DFT results

- two-layer ZrTeS: r2SCAN+rVV10 (remark: this method failed a lab check: work of separation) work of separation W_sep 0.281 J m-2
- P63mc GaN(11-20)/P21 HfZrO4(10-2) [ferroelectric hafnia (210)] heterostructure: r2SCAN+rVV10 with HSE06 band edges barrier height for holes going from GaN to HfZrO4 1.75 eV, barrier height for electrons going from HfZrO4 to GaN -0.768 eV
- Pnma NdScO3(100) on P42/mnm SnO2(100), fit 2: r2SCAN+rVV10 W_sep 2.30 J m-2, minimum interfacial distance 2.01 Å, potential step due to the interface dipole -1.48 eV
- In(101)/quartz-type SiO2(0001): r2SCAN+rVV10 with HSE06 band edges ΦBn 1.89 eV